Simulation summary

crystal	symmetry	method	remark	energy relative to the composition-weighted average of AuAg3In and AuPd3In in their R3m forms [meV per atom]
Au2Ag5PdIn2	No. 6	LAK	doubtful: it includes the strain energy of another functional's geometry	-22.03